Calculated properties

* Ir6Zn3ZrAl2 (Immm): HISS electronic DOS in a window of about ±0.4 eV centered on the Fermi energy 0.157 states/eV per atom, mixing enthalpy with respect to Fm-3m Ir2ZnAl and Fm-3m Ir2ZnZr 3.772 meV atom⁻¹
* MgScCu4 (F-43m): r2SCAN+D3(BJ)-ATM+SOC electronic DOS in a window of about ±0.4 eV centered on the Fermi energy 0.477 states/eV per atom
* Ta2GeSi3 (P4/nmm), lattice parameters set to W2GeSi3 values: HISS electronic DOS in a window of about ±0.4 eV centered on the Fermi energy 0.210 states/eV per atom
* CuO (Pnma): HSE06+D3(BJ) electronic DOS in a window of about ±0.4 eV centered on the Fermi energy 0.374 states/eV per atom, maximum zone-centre vibrational frequency of the computational cell 587.8 cm-1